{"compound": "reaction Rh(cod)(Cp)* → Rh(Cp)* + cod* on Rh(100)", "system": "cod: 1,5-cyclooctadiene", "method": "rev-vdW-DF2", "remark": "this method puts whole depositions too far uphill", "ΔEr (each adsorbed species calculated separately) [eV]": -1.72}
{"compound": "vapor-phase conversion of Nb(C2H5)F4 and Zn(C2H5)2 into Nb(C2H5)2F3 and Zn(C2H5)F by exchange of ligands", "method": "CCSD(T)//ωB97X-D3(BJ)", "remark": "not checked against measurements", "ΔrH(298 K) [kJ/mol]": 42.4}
{"compound": "(In, La)-codoped AlN in the rocksalt structure (4.17% and 4.17% of cation sites, respectively)", "system": "stress-free, Al44In2La2N48 SQS supercell, one configuration", "method": "DFT (LDA)", "remark": "not checked against measurements", "a [Å]": 4.121}
{"compound": "extra indium atom in compacted amorphous SiO2", "system": "charge 0 e, most stable site in each amorphous cell, cell-averaged", "method": "HSE06 on r2SCAN geometries", "remark": "not checked against measurements; the glass is a bond-switching model", "solution energy relative to a free In atom [eV]": 0.48}
{"compound": "Zn at the Rh(111)/α-Al2O3(0001) coincidence interface with Al-terminated α-Al2O3", "system": "0.75 nm² of interface per solute atom, surface cell ratio 3:1, relative rotation 30°, residual Al2O3 strain -2.2% / -2.2%", "method": "DFT-r2SCAN", "remark": "not checked against measurements; an idealized interface, with no sites tried inside the Al2O3; the cell's two interfaces act on each other across the thin layer; the host has moments that may be an artifact", "segregation energy at the most stable site, relative to a substitutional site in bulk Rh (negative = favorable segregation) [eV]": -0.29}
{"compound": "unsupported 8-cation-layer ZrO2 (112) slab cleaved from the tetragonal P42/nmc phase", "system": "indexed with a = 3.6 Å, b = 3.6 Å, c = 5.2 Å, 2 × (O → 2 F) per 37 Å² surface cell on each side", "method": "r2SCAN on r2SCAN+rVV10 geometries", "remark": "not checked against measurements; the bare film is only metastable; it may have no barrier to the lower form; only metastable", "E(products) − E(reactants) per O replaced by 2 F when the clean slab reacts with HF and liberates H2O [eV]": -2.669}
{"compound": "TiSi2", "space_group": "#63", "system": "titanium diffusion via vacancies, self diffusion, axis setting a<c<b, μ limits from the pure elements or spontaneous vacancy formation, excluding competing compounds", "method": "PBEsol on r2SCAN geometries", "remark": "the same calculation in r2SCAN missed its lab check; an upper bound; diffusion in real samples may be far faster", "activation energy of diffusion with equilibrium vacancies, Ti-rich [eV]": 8.67, "activation energy of diffusion with equilibrium vacancies, Si-rich [eV]": 6.65}
{"compound": "AlN", "system": "complex formed by titanium substituting for aluminum and interstitial hydrogen, charge -1, spin 1/2, about Cs symmetry, nucleus: Al with 4 N at 1.83 to 1.91 Å, 3.17 Å from the atom with the most spin, mean of 2 alike", "method": "PBEsol on HSE06 geometries", "remark": "the isotropic part lacks core polarization", "isotropic ²⁷Al HFCC [MHz]": 36.8, "²⁷Al anisotropic hyperfine constant b (A∥ = a + 2b) [MHz]": 1.70}
{"compound": "distorted form of the adsorbate-free c-TaN(100) surface", "system": "surface Ta atom (bonded to 5 N, and to S of the adsorbate; 0.6 Å below the adsorbate-free surface's top heavy atom) beside intact adsorbed MeSH, surface coverage 0.65 nm⁻²", "method": "r2SCAN ΔSCF on r2SCAN+rVV10 geometries", "remark": "its lab check passed, but had no case like this; the thin slab distorts; the surface is metastable, as it has a lower form; the slab is probably too thin, so it may be 0.4 eV off; its calibration, in a metal, may not carry over", "Ta 4f7/2 BE (vs. EF, one-point calibration to experiment) [eV]": 23.89}
{"compound": "additional F atom in a-Ti47N33O20", "system": "most stable site in one supercell, with Ti atoms at 2.05, 2.23 and 2.25 Å", "method": "DFT-r2SCAN", "remark": "a most stable site has a host atom moved to another place, and a lower one may have been missed; a learned potential made the glass", "atoms-in-molecules (AIM) net charge on the F atom [e]": -0.81, "rough estimate of the partial volume of fluorine [Å^3]": 10.7, "F-induced change in total cell magnetization [μB]": 1.49, "maximum host-atom displacement d_max (found for oxygen) [Å]": 2.69}
{"compound": "C-type Sc2O3", "system": "interstitial lanthanum (La(i)) diffusion, path: the lowest for long-range travel, charge +3", "method": "DFT-r2SCAN", "remark": "a rival form or path lies close; it may have changed its form; not checked against measurements", "activation energy for migration in the most favorable orientation, (001) biaxial strain of -2% [eV]": 2.602}
{"compound": "the aqueous equilibrium [MoOF(OH)3(H2O)]⁻ + HF ⇌ [MoOF2(OH)2]⁻ + 2 H2O", "method": "PBE0-D3(BJ)/SMD//B3LYP-D4 with 12 explicit outer waters", "remark": "not checked against measurements, and ωB97M-V/SMD's mean absolute error on binding constants is 2.5 log units", "logarithm of the equilibrium constant (log_10 K) at 25 °C": 4.7}
{"compound": "pristine InP(110) after adsorption of 8.2 HCl/nm²", "system": "1.47 nm² surface cell", "method": "RPBE//r2SCAN+rVV10", "remark": "a rebuilt layer, which a real surface needn't reach; r2SCAN+rVV10 missed its lab check on level shifts", "modification-induced vacuum level shift, measured against the potential deep inside the slab [eV]": 0.23}
{"compound": "sublimation Ti2(dmae)4(C2H4O2)2(s) → Ti2(dmae)4(C2H4O2)2(g) (C2H4O2 has SMILES [O-]CC[O-])", "system": "P-1 phase, molecular solid, 1 formula unit in each primitive cell", "method": "r2SCAN-D4//rev-vdW-DF2", "remark": "the same calculation in rev-vdW-DF2 missed its lab check on differences between like compounds", "magnitude of the static lattice energy (vibrations neglected) [kJ/mol]": 159.5, "sublimation enthalpy ΔH_sub at 298 K [kJ/mol]": 154.9, "D4 dispersion correction to the static sublimation energy [kJ/mol]": 102.1}
{"compound": "Zn diffusion along the coincidence-site-lattice interface between Cu(111) and Al-terminated α-Al2O3(0001)", "system": "surface cell ratio 13:4, misorientation 13.9°, ε1 = -4.2% and ε2 = -4.2% in Al2O3", "method": "DFT-PBEsol", "remark": "the same calculation in r2SCAN missed its lab check; an idealized interface; metastable, as the host can rebuild around the defect; the cell's two interfaces act on each other across the thin layer", "energy difference between the substitutional Zn–vacancy pair on Cu sites and the most stable state of Zn there [eV]": 0.12, "energy of the Zn interstitial/interstitialcy relative to the lowest-energy Zn configuration there [eV]": 0.67}
{"compound": "Mo2C", "space_group": "Pbcn", "system": "Cr migration by the vacancy mechanism, on Mo's site, paired with a vacancy of Mo, axes a < c < b", "method": "PBEsol on r2SCAN geometries", "remark": "not checked against measurements; activation energies built on it missed their lab check", "energy barrier for migration parallel to [100] [eV]": 2.80, "upper bound on the migration barrier within the (010) plane [eV]": 2.81, "upper limit on the migration energy for diffusion in all three dimensions [eV]": 2.85, "highest transition-state energy among the impurity hops, referenced to the ground-state impurity–vacancy complex [eV]": 2.53}